{"compound": "complex of one oxygen vacancy and 2 fluorine atoms near the interface of Si4O5N2 on Si(001)", "system": "4.7 Å into the amorphous Si4O5N2 from interface 1", "method": "DFT-r2SCAN", "remark": "one site in one model; the defect moves or rebonds away from this site; its rebonding leaves an atom further out short of a bond; its depth differs with its charge; not checked against measurements", "binding energy (positive if bound) relative to 2 free F atoms (Fermi level at the VBM of Si) [eV]": 12.77}